Computed values

DFT-PBEsol run on orthorhombic MgGa2SiN4 [Pmn21] finished: magnetic moment = 0.00 μB/atom